Compound	Space group	Case	Theory	Remark	Result
Pt₂Cu	P6₃/mmc	(0001) facet, film 6.6 angstroms in thickness	PET-OMat-S (machine-learned potential)	-	E_surf 0.96 J/m²
W2N3	Cm	-	r2SCAN+SOC	doubtful: the average over energy may be far from the value at the Fermi level itself, and can even change the other way	density of electronic states g(E) within roughly 0.4 eV on either side of the Fermi level 0.086 states/eV per atom
TiNb₂WAl₁₂	Cmm2	-	r2SCAN-L	-	density of electronic states g(E) within roughly 0.4 eV on either side of the Fermi level 0.207 states/eV per atom
LaY₄LuO₉	Cm	N substituting for O (next to 2 La and 3 Y), 1 out of 27	HSE06	-	theoretical widest band gap in the vicinity of the Fermi level 2.457 eV; theoretical E_gap (HOMO-LUMO) 2.216 eV; total magnetic moment per cell 1 μB; maximum atom-resolved spin moment 0.799 μB
TaWSe2Te2	P3m1	neutral Ta vacancy (next to 3 Se and 3 Te), 36-atom cell, from the pure elements	SCAN+rVV10	doubtful: it includes the strain energy of another functional's geometry	formation energy E_f 2.73 eV
RhCo₂Ni	P3m1	(112̄0) facet, film 3.8 angstroms in thickness	PBEsol	-	work function φ 4.57 eV
K₆MnTe₄	P6₃mc	neutral Te vacancy (7-fold site), simulation box of 44 atoms	r2SCAN	-	largest displacement of a host atom 0.305 angstrom
ZrNbGe₂Sb₂	P4mm	neutral Zr vacancy, simulation box of 24 atoms	PBEsol	-	density of electronic states g(E) within roughly 0.4 eV on either side of the Fermi level 0.365 states/eV per atom
SnSb₁₁	P3m1	Bi substituting for Sn, 1 out of 4	LDA	-	density of electronic states g(E) within roughly 0.4 eV on either side of the Fermi level 0.250 states/eV per atom
MgCd6Te7	Cm	Ga substituting for Cd (site 3 of 3), 1 in 12	r2SCAN	-	cell parameter a 8.012 angstrom; b lattice parameter 32.34 angstrom; lattice constant c 4.645 angstrom; mean dopant–neighbour distance over the 4 closest atoms 2.798 angstrom; relative change in mean atomic volume -0.037 %
Sc₂NO	C2/c	(001) facet, film 11.1 angstroms in thickness	HSE06	-	density of electronic states g(E) within roughly 0.2 eV on either side of the Fermi level 0.271 states/eV per atom
A15 triniobium tin	Pm3̄n	Sb substituting for Sn, 1 out of 8	r2SCAN+rVV10+SOC	-	density of electronic states g(E) within roughly 0.4 eV on either side of the Fermi level 1.068 states/eV per atom
LaCu₂Au	Cmcm	-	r2SCAN	-	volume 20.2 A^3/atom
IrRhZnSi	F4̄3m	-	r2SCAN	-	volume 12.9 A^3/atom
aluminum oxide	Cmc2₁	(100) facet, film 19.4 angstroms in thickness	HSE06	-	E_vac − E_VBM 9.79 eV
Sr₃Bi₂S₄Te₂	R3̄m	-	r2SCAN+D3(BJ)	-	theoretical widest band gap in the vicinity of the Fermi level 1.350 eV; theoretical E_gap (HOMO-LUMO) 1.350 eV
W₂TiVO₈	Imm2	(100) facet, film 10.1 angstroms in thickness	AM05	-	work function φ 4.11 eV
ZrV2WC2	Pmma	-	r2SCAN	-	cell parameter a 4.512 angstrom; b lattice parameter 4.488 angstrom; lattice constant c 7.304 angstrom; crystallographic density D_x 9.005 g cm⁻³; average distance from each atom to its closest neighbor 2.066 angstrom; average bond length from C to its 6 closest atoms 2.200 angstrom
HfPd2Cu	P4/mmm	-	PBEsol	-	volume 15.3 A^3/atom
Pt₆Ni₂Al	C2/m	(001) facet, film 7.7 angstroms in thickness	PBEsol	-	magnetic moment 0.00 Bohr magnetons per atom
iron(III) oxide	R3̄c	P substituting for O, 1 out of 24	PBEsol	doubtful: the cells may be in different spin or electronic states, so their differences needn't come from the stated change	total magnetic moment per cell 17 μB
Mg2ZrRh	F-43m	neutral Rh vacancy, 32-atom cell, from the pure elements	r2SCAN	-	formation energy E_f 3.15 eV
YbNi₂Si₂	I4/mmm	(100) facet, film 7.8 angstroms in thickness	SevenNet-l3i5 (machine-learned potential)	-	E_surf 1.22 J/m²
Na₂ScCrSe₄	P2/m	neutral Na vacancy (site 1 of 2), supercell size: 32 atoms, reference: pure elements	HSE06	doubtful: it includes the strain energy of another functional's geometry	formation energy E_f 2.75 eV
Ba₃Ta₂CrO₉	P3̄m1	-	r2SCAN+rVV10	-	density of electronic states g(E) within roughly 0.4 eV on either side of the Fermi level 0.136 states/eV per atom; electron spin polarization in an energy window around E_F -70.00 %; maximum atom-resolved spin moment 2.306 μB
Li₃LaAs₂	P3̄m1	(101̄0) facet, film 14.9 angstroms in thickness	vdW-DF2	doubtful: it includes the strain energy of another functional's geometry	E_surf 1.06 J/m²
Mg14YSn	P-6m2	neutral Y-on-Mg antisite (next to 10 Mg and 2 Y), 32-atom cell, from the pure elements	MACE-MPA-0 (machine-learned potential)	-	formation energy E_f 0.08 eV
FeCoPt	P6̄m2	(112̄0) facet, film 4.1 angstroms in thickness	rev-vdW-DF2+SOC	doubtful: it includes the strain energy of another functional's geometry	E_surf 2.19 J/m²
MoRu₃Al₂	P4/mmm	Ge substituting for Al, 1 out of 8	AM05	doubtful: it includes the strain energy of another functional's geometry	energy of substitution 0.47 eV
RuAl₆Si₂	P6̄2m	-	r2SCAN+SOC	-	formation energy -0.17 eV atom⁻¹
Sc₃Co₂Pd	P4/mmm	-	HSE06	doubtful: it includes the strain energy of another functional's geometry	formation energy -0.70 eV atom⁻¹
Ba4ZnAl	P4/mmm	neutral Ba interstitial, 24-atom cell	optB88-vdW	-	density of electronic states g(E) within roughly 0.4 eV on either side of the Fermi level 1.069 states/eV per atom